ordered LiNb0.5Ta0.5O3 in R-3; WC; mean electron effective mass: 0.61 electron masses
CoCu2O2F in P-3m1; PBE+U; lattice constant a: 3.051 Å; lattice constant c: 15.56 Å